Calculated properties

Within HISS, an interstitial O2 molecule in amorphous In-Ga-Zn oxide (In:Ga:Zn = 1:2:1) (at a site beside a void where it rests at charge 0 as a triplet O2 molecule, with O bonded to no metal, and O bonded to Zn at 2.32 Å) (remark: a learned potential made the glass; not checked against measurements, and a related check on crystals missed; one site in one model) is found to have a (2-/0) charge transition level below the CBM of 1.18 eV, a (-/0) charge transition level below the CBM of 1.51 eV and a (2-/-) charge transition level below the CBM of 0.85 eV.
Within ωB97X-D3(BJ), the gas-phase reaction Mo(N(CH3)2)4 + SiH3OH → Mo(N(CH3)2)3(OSiH3) + HN(CH3)2 (second reactant: a molecular model of a lone silanol, in its smallest model; surface modeled: silica) is found to have a Mo–O internuclear separation for the new bond in the first-listed product of 1.92 angstrom, a Mayer bond order of the new Mo-O bond in the first product of 0.75, a Hirshfeld partial charge on the Mo atom of the first product of 0.69 e, a new H–N bond length in the second product of 1.01 angstrom and a Mayer bond order (MBO) of the newly formed H–N bond in the second product of 0.98.
yttrium-doped wurtzite GaN (33.3% of cation sites) (cell relaxed to zero stress, single Ga32Y16N48 SQS, lowest-energy polarization inversion path found with no imposed uniformity, 48 f.u.) was studied in HSE06 on r2SCAN+rVV10 geometries (remark: not checked against measurements), where its switching barrier E_b equals 45.5 meV per formula unit.
the reaction NH2* + O* → NH* + OH* on Al/Ir-terminated IrAl(110) was studied in rev-vdW-DF2 (remark: not checked against measurements), where its energy change of the surface reaction, each species adsorbed on its own equals 0.19 eV.
dissociation of adsorbed SiH3I into SiH3* and I* on Si-terminated Mo3Si(110) was studied in rev-vdW-DF2 (remark: it probably has a faster way to split), where its Si-I bond length in the transition state (breaking bond) equals 2.92 angstrom, its ν‡ (magnitude of the imaginary frequency, fixed slab) equals 39 cm^-1, its q_Bader(ads) at the TS equals -0.52 e and its ZPE correction to the forward barrier equals -0.02 eV.
Within optB88-vdW//rev-vdW-DF2, the decomposition of chemisorbed or physisorbed TiHNCl to surface-bound TiNCl and H on N/Ti-terminated TiN(100) (remark: this method puts whole depositions too far uphill) is found to have an energy change of the surface reaction, each species adsorbed on its own of 1.20 eV.
Within CCSD(T)//ωB97X-D3(BJ), the gas-phase dissociation SiMeCl2 → SiCl2 + CH3 (remark: not checked against measurements) is found to have a bond dissociation energy (BDE) at 0 K of 1.99 eV.
Within r2SCAN with semicore states, a Zn atom (bonded to 4 O at 1.97 to 2.03 Å) in melt-quenched amorphous InGaZnO4 (quench rate 3 K/ps) (non-defective cell, melt-quench realization 5) (remark: such values missed their lab check; a learned potential made the glass) is found to have a ⁶⁷Zn quadrupolar coupling constant C_Q of 29.4 MHz.
Within RPBE//r2SCAN+rVV10, the etch step (*CH2)(*O)2SiF + HF(g) + NH3(g) → (*CH2)(*O)SiF2 + *OH + NH3(g) (HF breaking the Si-O back bond, with NH3 as the proton's relay; CH2 in place of one of the site's O neighbours) on hydroxylated α-cristobalite SiO2(101) (4.9 OH/nm², single silanols) (cell area 1.63 nm²) (remark: not checked against measurements) is found to have an overall reaction energy (isolated reactants to isolated products) of 0.57 eV, a rxn energy (sep. reactants → sep. products, best site found) of -0.04 eV and an energy of the adsorbed products relative to the separated reactants of 0.41 eV.
A Cl interstitial in trigonal tellurium was studied in r2SCAN+rVV10, where its Bader charge of the Cl atom in charge state +1 equals -0.57 e and its Bader charge of the Cl atom in charge state -1 equals -0.67 e.
O on C's site next to a vacancy of Si in 3C-SiC in F-43m (3C polytype, charge -1, spin 1/2, about Cs symmetry) was studied in DFT-HSE06, where its total net spin on carbon atoms equals 0.95 electrons, its total net spin on oxygen atoms equals 0.00 electrons and its total net spin on silicon atoms equals 0.04 electrons.
Within optB88-vdW//rev-vdW-DF2, the surface reaction Rh(CH2CHCH2)(CO)2_ads → Rh(CH2CHCH2)(CO)_ads + CO_ads over Rh(111) (remark: this method puts whole depositions too far uphill) is found to have an energy change of the surface reaction, each species adsorbed on its own of -0.07 eV.
An O atom (bonded to 1 In and 3 Zn; 3.20 Å from the defect) at interstitial H (charge -1; as H on metal; nearest metals Zn at 1.6 Å, Zn at 1.7 Å, Zn at 2.4 Å, Zn at 2.6 Å and Zn at 3.1 Å) in amorphous In-Zn oxide (In:Zn = 1:5) was studied in DFT-r2SCAN (remark: such values missed their lab check; a learned potential made the glass; usually not the lowest form at this charge), where its ¹⁷O QCC (C_Q) equals -2.32 MHz and its quadrupolar asymmetry equals 0.45.
As-site P in gallium(III) arsenide (neutral, defect concentration 1 × 10²⁰ cm⁻³) was studied in PBEsol (partly with r2SCAN force constants) + T-matrix and Boltzmann transport (remark: the same calculation in r2SCAN missed its lab check), where its κ_L (300 K, boundary MFP 20 nm) equals 5.77 W/mK, its κ_L (300 K, boundary MFP 100 nm) equals 12.3 W/mK and its κ_L (300 K, boundary MFP 1000 nm) equals 23.0 W/mK.
gaseous Mo(CH2CHCH2)(NH2NH)(CO)2 was studied in ωB97X-D3(BJ), where its dipole moment μ equals 5.63 D.
partially F-substituted Si(110):H (one H per top Si atom, 7.2 H nm⁻² exchanged for F) (1.25 nm² supercell) was studied in r2SCAN+rVV10 (remark: this method missed its lab check on level shifts), where its vacuum level offset between the modified and unmodified surfaces (modified minus unmodified), referenced to the bulk-like region of the slab equals 1.28 eV.
Within PBEsol ΔSCF on r2SCAN+rVV10 geometries, a surface W atom (bonded to 10 W, and to Cl of the adsorbate; level with the adsorbate-free surface's top heavy atom; one of 4 alike) beside reacted TiCl4 (split into Cl2Ti (on W) and 2 × Cl (on W)) on bare W(110) (coverage 0.88 per nm²) (remark: its lab check passed, but had no case like this; other products may be lower) is found to have a W 4f7/2 core-electron binding energy (CEBE) from E_F on a scale anchored to one measured line of 31.23 eV and a W 4f7/2 CLS relative to the substrate component of -0.16 eV.
the reaction Mo(PF2)2(PF3)3* → Mo(PF2)(PF3)3* + PF2* on Mo(110) was studied in optB88-vdW//rev-vdW-DF2 (remark: the same calculation in rev-vdW-DF2 missed its lab check; a bond is so stretched that an adsorbate may be little more than its pieces; the path may not begin at the reactant's pose), where its intrinsic activation energy of the surface step, from the adsorbed reactant equals 0.37 eV.
Within PBE0-D3(BJ), the gas-phase reaction SiMe(NH2)3 → Si(NH2)3 + Me is found to have a DH_298 (bond dissociation enthalpy) of 378.3 kJ/mol and a reaction entropy change at 298 K, 1 bar of 166 J/(mol K).
Within ωB97M-V/SMD//B3LYP-D4, the second intermediate in the aqueous cleavage of the Si-N bond of SiCl(OH)2-NHSiH3 (a cluster model of nitride with leftover Cl) by acid hydrolysis with H3O⁺ (3 further explicit waters, etchant at 1 mol/L, associative path; at this point: adduct) is found to have a Si-N Wiberg bond order (bond to the leaving group) of 0.45, a central Si atomic charge (IAO) of 1.75 e and a leaving-nitrogen IAO charge of -0.93 e.
CCHOH* + O* -> CCHO* + OH* on Ru (0001) was studied in rev-vdW-DF2 (remark: this method missed its lab check; the top lies below the separated reactants or products), where its energy barrier measured from the isolated adsorbed reactants equals 0.43 eV.
Within PBEsol ΔSCF on r2SCAN+rVV10 geometries, an O atom (bonded to H and C, and to Al of the surface) of intact adsorbed iPrOH on clean AlN(10-10) (surface coverage 1.08 nm⁻²) (remark: not checked against measurements; at best metastable, as a reacted form is lower) is found to have a core-level O 1s binding-energy shift (relative to O bonded to H and C in gaseous iPrOH) of 0.88 eV.
Within DFT-HSE06, P-site F in indium(III) phosphide is found to have a lower limit of the stable charge states of 0.00 e.
Within DFT-HSE06, a dangling bond on a Si atom back-bonded to three Si atoms, with F added, near the interface between Al2O3 and Si(001) (0.9 Å inside the Si from interface 1, where its top (001) surface meets Al2O3) (remark: one site in one model; the site was built around H, so may be tight; a lower structure may be missing; the passivant also bonds to other atoms; not checked against measurements) is found to have a F binding energy at fixed charge state q = 0 (free-atom reference, positive = bound) of 5.25 eV, an E_bind (isolated F atom reference, E_F = E_VBM(Si), > 0 if bound) of 5.20 eV, a binding energy referenced to a single F atom in vacuum (Fermi level midway between the Si VBM and CBM, positive for exothermic binding) of 5.25 eV and a binding energy E_b with respect to a free F atom (E_F at the Si CBM, E_b > 0 if bound) of 4.72 eV.